Relaxed structures from a DFT study of interstitial Li at the perfect basal screw dislocation in AlN (P63mc)

They can include metastable forms and reference structures, such as a clean host or a free molecule. Learned potentials proposed many of the starting structures, and made any amorphous part.

The defect in the dipole's cell (Al288LiN288, charge -2, net moment 1 μB), relaxed in r2SCAN:
577
Lattice="16.2484 -14.9327 1.5532 16.1962 14.9327 -1.5536 0 0 12.4276" pbc="T T T"
N 22.725 7.219 -0.733
Al 10.127 7.752 -0.584
Al 20.937 7.77 -0.505
N 20.931 9.674 -0.477
N 20.978 4.693 -0.38
Al 11.941 5.276 -0.373
N 11.924 7.169 -0.429
N 17.321 7.181 -0.369
Al 15.529 7.765 -0.356
N 15.525 9.661 -0.364
Al 11.925 10.236 -0.447
Al 17.321 10.25 -0.364
N 15.538 4.69 -0.263
Al 17.338 5.283 -0.277
N 17.315 12.147 -0.301
Al 15.52 12.737 -0.277
N 11.923 2.189 -0.144
N 17.302 2.197 -0.053
Al 15.528 2.791 -0.096
Al 23.909 2.952 -0.113
Al 20.938 2.76 -0.001
Al 29.056 2.793 0.123
N 15.551 -0.296 0.151
Al 11.958 0.287 0.171
Al 17.344 0.299 0.157
N 25.574 2.115 0.241
N 3.773 2.19 0.171
N 17.35 -2.793 0.327
Al 15.564 -2.192 0.286
N 20.888 -0.375 0.295
N 11.971 -2.783 0.353
N 10.197 -0.309 0.35
Al 10.178 -2.198 0.488
Al 20.931 -2.235 0.454
Al 22.662 0.242 0.509
N 22.509 2.027 0.484
Al 7.442 2.777 0.517
Al 25.494 5.32 0.503
N 10.181 -5.232 0.59
N 7.44 4.671 0.587
Al 22.76 -4.678 0.671
N 22.743 -2.782 0.683
N 23.74 4.722 0.769
Al 23.653 7.744 0.806
N 26.378 -5.288 0.949
Al 6.538 -4.69 0.892
N 6.52 -2.78 0.937
Al 9.224 5.261 0.964
N 9.212 7.157 0.954
Al 26.381 -2.213 1.067
N 20.021 7.176 1.067
Al 12.831 7.759 1.131
N 12.832 9.649 1.114
Al 20.025 10.241 1.097
N 28.177 -2.811 1.193
Al 4.729 -2.212 1.155
N 26.405 -0.345 1.214
N 9.175 2.181 1.248
N 12.844 4.684 1.208
Al 20.048 5.271 1.173
N 14.624 7.175 1.198
Al 18.231 7.76 1.174
N 18.225 9.661 1.179
Al 14.623 10.248 1.19
Al 6.478 0.312 1.288
N 18.233 4.698 1.286
Al 14.637 5.279 1.271
N 14.623 12.142 1.262
Al 18.22 12.731 1.259
N 4.716 -0.311 1.358
N 31.773 -0.299 1.413
Al 1.113 0.295 1.442
Al 28.158 0.295 1.373
Al 12.835 2.789 1.396
N 14.615 2.196 1.473
N 19.911 2.168 1.545
Al 18.188 2.792 1.494
N 14.659 -12.737 1.638
Al 18.241 -12.143 1.678
N 12.87 -0.298 1.741
N 18.215 -0.317 1.743
Al 14.652 0.296 1.685
N 28.168 2.196 1.671
N 18.261 -10.244 1.826
Al 14.669 -9.652 1.819
Al 20.009 0.286 1.799
Al 4.681 2.796 1.768
Al 26.36 2.796 1.803
N 12.883 -10.238 1.859
Al 20.05 -9.65 1.927
N 14.671 -7.755 1.9
Al 18.256 -7.173 1.935
N 18.253 -5.285 1.939
Al 14.668 -4.68 1.915
N 14.663 -2.786 1.852
Al 12.873 -2.193 1.884
Al 18.248 -2.204 1.882
Al 9.221 0.265 1.896
N 6.433 2.164 1.932
N 20.052 -7.759 2.032
Al 12.876 -7.161 1.954
N 12.877 -5.266 1.979
Al 20.05 -4.706 2.031
N 20.026 -2.831 2.001
Li 23.656 1.975 2.046
N 26.392 4.697 2.025
N 9.276 -7.714 2.101
N 9.238 -2.773 2.084
Al 6.506 5.258 2.131
N 23.67 -5.285 2.246
Al 9.252 -4.678 2.159
N 23.696 -0.298 2.171
Al 23.667 -7.181 2.259
Al 23.67 -2.188 2.263
N 7.46 -5.268 2.423
Al 22.774 5.164 2.405
N 22.741 7.125 2.374
Al 25.464 -4.694 2.489
Al 7.453 -2.197 2.478
Al 10.128 7.751 2.524
N 25.455 -2.807 2.583
N 10.154 4.673 2.564
Al 20.952 7.735 2.597
N 20.942 9.65 2.628
N 3.815 -2.791 2.71
N 7.499 -0.301 2.696
N 20.952 4.665 2.726
Al 11.941 5.276 2.734
N 11.924 7.169 2.678
N 17.316 7.182 2.735
Al 15.525 7.766 2.749
N 15.524 9.661 2.742
Al 11.925 10.238 2.66
Al 17.321 10.247 2.74
Al 29.075 -2.199 2.77
Al 25.46 0.259 2.777
Al 10.15 2.788 2.79
N 15.529 4.691 2.842
Al 17.327 5.285 2.826
N 17.316 12.145 2.804
Al 15.521 12.736 2.829
N 29.089 -0.307 2.909
N 2.022 -0.302 2.969
Al 3.804 0.3 2.959
Al 30.866 0.294 2.983
N 11.922 2.19 2.964
Al 20.881 2.743 3.043
Al 15.51 2.792 3.016
N 17.275 2.195 3.065
N 17.348 -12.74 3.207
Al 15.558 -12.144 3.204
Al 29.077 2.796 3.219
N 15.542 -0.299 3.262
Al 11.958 0.288 3.277
Al 17.331 0.298 3.267
N 3.775 2.191 3.278
N 25.389 2.169 3.316
N 15.573 -10.245 3.357
Al 17.36 -9.653 3.388
Al 11.977 -9.647 3.44
N 17.348 -2.794 3.442
Al 15.56 -2.193 3.395
N 20.874 -0.384 3.405
N 22.459 2.002 3.393
N 20.959 -10.24 3.479
N 17.36 -7.76 3.479
N 11.971 -7.743 3.51
Al 15.567 -7.165 3.456
N 15.566 -5.272 3.47
Al 11.969 -4.682 3.537
Al 17.36 -4.684 3.486
N 11.967 -2.789 3.46
N 10.197 -0.307 3.456
Al 20.962 -7.174 3.607
N 20.964 -5.282 3.606
Al 10.177 -2.193 3.593
Al 20.926 -2.24 3.564
Al 7.442 2.779 3.624
Al 25.446 5.271 3.625
Al 10.172 -7.155 3.653
N 10.175 -5.254 3.695
Al 22.647 0.226 3.65
N 7.44 4.672 3.694
N 22.754 -7.779 3.785
Al 22.759 -4.681 3.781
N 22.739 -2.788 3.795
Al 23.646 7.762 3.891
Al 6.536 -4.679 3.995
N 6.518 -2.775 4.042
N 23.678 4.669 4.01
N 26.38 -5.289 4.057
Al 9.225 5.261 4.071
N 9.213 7.157 4.062
Al 26.385 -2.208 4.173
N 20.012 7.178 4.168
Al 12.83 7.761 4.238
N 12.831 9.652 4.221
Al 20.021 10.244 4.194
N 28.179 -2.806 4.299
Al 4.728 -2.207 4.259
N 26.417 -0.33 4.309
N 12.842 4.684 4.316
Al 20.022 5.273 4.269
N 14.623 7.177 4.305
Al 18.224 7.763 4.276
N 18.223 9.663 4.284
Al 14.622 10.25 4.296
Al 6.479 0.315 4.395
N 9.175 2.182 4.355
Al 23.648 2.764 4.439
N 18.216 4.7 4.388
Al 14.634 5.281 4.38
N 14.623 12.144 4.368
Al 18.218 12.733 4.364
N 4.717 -0.309 4.464
N 31.776 -0.299 4.519
Al 1.115 0.295 4.548
Al 28.175 0.291 4.474
Al 12.831 2.79 4.507
N 14.609 2.197 4.587
N 19.914 2.192 4.645
Al 18.179 2.796 4.596
N 14.67 -12.739 4.74
N 28.181 2.193 4.745
Al 18.244 -12.142 4.785
N 12.867 -0.299 4.848
Al 14.648 0.297 4.795
Al 26.404 2.803 4.836
N 18.263 -10.244 4.933
Al 14.674 -9.648 4.925
N 18.22 -0.306 4.854
Al 20.01 0.31 4.902
Al 4.681 2.797 4.876
N 12.891 -10.237 4.963
Al 20.052 -9.65 5.034
N 14.671 -7.751 5.006
Al 18.26 -7.167 5.043
N 18.259 -5.277 5.048
Al 14.668 -4.678 5.022
N 14.661 -2.784 4.961
Al 12.87 -2.193 4.99
Al 18.251 -2.195 4.993
Al 9.221 0.267 5.003
N 6.433 2.166 5.039
N 20.053 -7.76 5.14
Al 12.876 -7.158 5.056
N 12.877 -5.264 5.082
Al 20.055 -4.689 5.148
N 20.035 -2.805 5.127
N 26.404 4.704 5.118
N 9.252 -7.745 5.211
N 9.239 -2.767 5.187
Al 6.506 5.259 5.238
Al 9.252 -4.67 5.257
N 23.702 -0.31 5.259
Al 23.668 -7.181 5.367
N 23.673 -5.285 5.354
Al 23.671 -2.188 5.376
N 7.462 -5.258 5.515
Al 22.704 5.338 5.512
N 22.711 7.236 5.46
Al 25.466 -4.691 5.596
Al 7.453 -2.193 5.584
Al 10.128 7.753 5.631
N 25.46 -2.804 5.686
N 10.155 4.673 5.672
Al 20.919 7.778 5.701
N 20.927 9.679 5.735
N 3.813 -2.789 5.809
N 7.5 -0.299 5.802
Al 25.448 0.297 5.847
N 20.925 4.724 5.831
Al 11.941 5.276 5.843
N 11.925 7.169 5.786
N 17.314 7.186 5.842
N 15.522 9.664 5.849
Al 11.924 10.243 5.767
Al 17.317 10.252 5.845
Al 29.076 -2.195 5.878
Al 10.15 2.788 5.899
Al 17.324 5.289 5.935
Al 15.523 7.768 5.857
N 17.313 12.15 5.91
Al 15.519 12.74 5.937
N 29.093 -0.301 6.014
N 15.528 4.692 5.95
N 2.021 -0.3 6.077
Al 3.803 0.302 6.066
Al 30.868 0.299 6.089
N 11.922 2.191 6.075
N 22.647 2.213 6.12
Al 15.514 2.794 6.126
Al 20.902 2.808 6.108
N 17.283 2.201 6.176
N 17.35 -12.74 6.313
Al 15.563 -12.141 6.31
N 25.431 2.203 6.31
Al 29.073 2.807 6.318
N 15.546 -0.295 6.37
Al 11.958 0.289 6.386
Al 17.336 0.305 6.376
N 3.773 2.192 6.385
N 15.578 -10.242 6.461
Al 11.981 -9.633 6.537
Al 17.363 -9.65 6.494
Al 15.562 -2.189 6.502
N 20.952 -0.291 6.507
N 20.959 -10.24 6.587
N 17.362 -7.757 6.585
N 11.971 -7.732 6.611
Al 15.57 -7.16 6.561
N 15.569 -5.267 6.576
Al 11.971 -4.676 6.641
Al 17.362 -4.677 6.594
N 11.969 -2.784 6.567
N 17.349 -2.785 6.55
N 10.197 -0.304 6.562
Al 20.963 -7.174 6.714
Al 10.171 -7.142 6.743
N 20.968 -5.284 6.712
Al 10.178 -2.19 6.699
Al 20.961 -2.182 6.672
Al 22.728 0.386 6.7
Al 7.441 2.778 6.732
Al 25.463 5.342 6.712
N 10.176 -5.243 6.789
N 7.44 4.672 6.802
N 22.754 -7.779 6.892
Al 22.759 -4.679 6.889
N 22.745 -2.791 6.902
N 23.661 4.873 7.011
Al 23.649 7.798 6.992
Al 6.533 -4.675 7.097
N 6.517 -2.771 7.144
N 26.381 -5.288 7.163
Al 9.224 5.261 7.179
N 9.214 7.156 7.169
Al 26.384 -2.19 7.272
Al 23.772 2.975 7.286
N 20.003 7.203 7.278
Al 12.831 7.761 7.345
N 12.831 9.651 7.327
Al 20.013 10.26 7.305
N 28.177 -2.801 7.405
Al 4.726 -2.207 7.363
N 26.416 -0.309 7.387
N 12.845 4.684 7.424
Al 20.014 5.301 7.388
N 14.625 7.177 7.414
Al 18.215 7.773 7.385
N 18.216 9.672 7.392
Al 14.621 10.252 7.404
Al 6.478 0.313 7.503
N 9.173 2.181 7.463
N 18.221 4.705 7.497
Al 14.638 5.281 7.49
N 14.62 12.148 7.475
Al 18.215 12.738 7.471
N 4.716 -0.308 7.57
N 31.772 -0.295 7.627
Al 28.17 0.315 7.574
Al 12.836 2.79 7.616
Al 1.112 0.298 7.655
N 14.618 2.199 7.698
N 19.975 2.218 7.716
Al 18.213 2.801 7.692
N 14.667 -12.734 7.841
N 28.172 2.216 7.835
Al 18.242 -12.141 7.893
Al 14.651 0.299 7.903
Al 26.361 2.832 7.938
N 18.263 -10.243 8.04
Al 14.678 -9.644 8.028
N 12.87 -0.296 7.955
N 18.248 -0.293 7.952
Al 20.044 0.329 8.014
Al 4.68 2.796 7.983
N 12.896 -10.226 8.058
Al 20.051 -9.65 8.141
N 14.674 -7.747 8.109
Al 18.261 -7.164 8.149
Al 14.67 -4.674 8.128
N 14.664 -2.781 8.068
Al 12.873 -2.191 8.096
Al 18.262 -2.187 8.095
Al 9.22 0.264 8.111
N 6.432 2.165 8.146
N 20.052 -7.761 8.245
Al 12.879 -7.15 8.159
N 12.878 -5.257 8.187
N 18.263 -5.272 8.154
Al 20.06 -4.679 8.245
N 20.047 -2.791 8.215
N 26.413 4.747 8.204
N 9.265 -7.689 8.308
N 9.242 -2.759 8.29
N 23.728 -0.293 8.337
Al 6.505 5.258 8.345
Al 9.257 -4.66 8.359
Al 23.669 -7.18 8.473
N 23.676 -5.285 8.46
Al 23.675 -2.171 8.467
N 7.466 -5.229 8.619
Al 22.717 5.409 8.573
N 22.698 7.299 8.553
Al 25.467 -4.685 8.699
Al 7.452 -2.199 8.692
Al 10.127 7.754 8.737
N 25.464 -2.796 8.788
N 10.155 4.673 8.779
Al 20.912 7.802 8.809
N 20.918 9.697 8.844
N 3.81 -2.777 8.917
N 7.498 -0.301 8.911
N 20.948 4.743 8.933
Al 11.941 5.276 8.949
N 11.924 7.17 8.893
Al 11.926 10.239 8.874
Al 29.07 -2.189 8.984
Al 25.483 0.284 8.958
Al 10.15 2.788 9.005
Al 17.336 5.286 9.049
N 17.318 7.185 8.954
Al 15.526 7.768 8.966
N 15.523 9.664 8.956
Al 17.317 10.255 8.956
N 17.312 12.152 9.019
Al 15.517 12.741 9.044
N 29.08 -0.293 9.12
N 22.578 2.119 9.137
N 15.539 4.691 9.06
N 2.017 -0.297 9.184
Al 3.801 0.3 9.174
Al 30.859 0.302 9.197
N 11.922 2.19 9.18
Al 15.537 2.792 9.232
Al 20.919 2.822 9.229
N 17.319 2.204 9.279
N 17.344 -12.738 9.42
Al 15.554 -12.14 9.418
Al 29.052 2.799 9.427
N 15.557 -0.292 9.473
Al 11.958 0.288 9.493
Al 17.35 0.306 9.478
N 25.625 2.107 9.476
N 3.771 2.191 9.492
N 15.574 -10.241 9.568
Al 17.36 -9.651 9.6
Al 11.993 -9.626 9.637
N 17.354 -2.785 9.65
Al 15.566 -2.188 9.607
N 20.945 -0.317 9.614
N 20.958 -10.24 9.694
N 17.361 -7.757 9.689
N 11.983 -7.722 9.715
Al 15.568 -7.161 9.668
N 15.569 -5.267 9.682
Al 11.977 -4.67 9.749
Al 17.363 -4.677 9.698
N 11.972 -2.78 9.674
N 10.197 -0.306 9.672
Al 20.963 -7.174 9.817
Al 10.19 -7.114 9.844
N 20.969 -5.283 9.811
Al 10.179 -2.194 9.808
Al 20.959 -2.194 9.776
Al 22.725 0.375 9.773
Al 7.441 2.777 9.838
Al 25.51 5.395 9.797
N 10.182 -5.223 9.894
Al 23.945 3.052 9.89
N 7.44 4.671 9.908
N 22.754 -7.78 9.998
Al 22.761 -4.677 9.991
N 22.75 -2.787 10
N 23.714 5 10.027
Al 23.656 7.754 10.11
Al 6.534 -4.685 10.212
N 26.379 -5.286 10.27
N 6.518 -2.775 10.255
Al 9.224 5.261 10.284
N 9.212 7.157 10.275
Al 26.384 -2.21 10.387
N 20.017 7.198 10.391
N 12.832 9.649 10.435
Al 20.016 10.257 10.42
N 28.18 -2.808 10.513
Al 4.727 -2.21 10.473
N 26.412 -0.345 10.528
N 12.846 4.684 10.53
Al 20.045 5.293 10.505
N 14.626 7.175 10.521
Al 12.832 7.76 10.452
Al 18.226 7.77 10.496
N 18.219 9.669 10.5
Al 14.622 10.25 10.511
Al 6.478 0.311 10.61
N 9.173 2.18 10.569
N 18.243 4.699 10.609
Al 14.64 5.279 10.595
N 14.621 12.145 10.583
Al 18.216 12.736 10.58
N 4.715 -0.309 10.678
N 31.768 -0.294 10.734
Al 28.16 0.305 10.691
Al 12.838 2.789 10.718
Al 1.109 0.298 10.763
N 14.621 2.198 10.796
Al 18.243 2.793 10.815
N 14.656 -12.733 10.949
N 20.018 2.2 10.856
Al 18.239 -12.142 11
Al 14.655 0.298 11.007
N 28.187 2.203 10.976
N 18.26 -10.244 11.147
Al 14.672 -9.649 11.137
N 12.873 -0.296 11.061
N 18.243 -0.299 11.058
Al 20.043 0.303 11.119
Al 4.68 2.795 11.089
Al 26.371 2.792 11.079
N 12.888 -10.23 11.168
Al 20.05 -9.65 11.247
N 14.673 -7.751 11.217
Al 14.67 -4.676 11.235
N 14.665 -2.782 11.172
Al 12.875 -2.19 11.204
Al 18.26 -2.194 11.2
Al 9.22 0.263 11.218
Al 12.878 -7.154 11.271
Al 18.258 -7.17 11.255
N 12.877 -5.259 11.297
N 18.258 -5.281 11.259
Al 20.055 -4.695 11.346
N 20.039 -2.816 11.312
N 6.432 2.164 11.253
N 26.399 4.721 11.315
N 20.052 -7.76 11.351
N 9.299 -7.651 11.414
N 9.24 -2.769 11.401
Al 9.254 -4.676 11.474
N 23.69 -0.28 11.46
Al 6.505 5.257 11.452
Al 23.667 -7.181 11.579
N 23.671 -5.286 11.566
Al 23.666 -2.173 11.569
N 7.463 -5.252 11.738
Al 22.773 5.308 11.685
Al 25.462 -4.69 11.808
Al 7.452 -2.202 11.8
N 25.452 -2.803 11.901
N 10.155 4.673 11.885
N 3.811 -2.779 12.03
N 7.498 -0.303 12.019
Al 29.071 -2.195 12.092
Al 25.456 0.272 12.077
Al 10.15 2.788 12.11
N 29.081 -0.301 12.233
N 2.018 -0.298 12.29
Al 3.802 0.298 12.281
Al 30.858 0.298 12.307
N 17.34 -12.737 12.527
Al 15.547 -12.143 12.526
N 15.569 -10.244 12.678
Al 17.357 -9.655 12.708
N 20.958 -10.24 12.8
Al 11.985 -9.642 12.752
N 17.359 -7.762 12.797
N 11.981 -7.736 12.829
Al 15.566 -7.166 12.776
N 15.566 -5.272 12.79
Al 17.36 -4.684 12.804
Al 20.963 -7.176 12.924
N 20.967 -5.285 12.92
Al 11.975 -4.674 12.86
Al 10.189 -7.126 12.971
N 22.754 -7.78 13.105
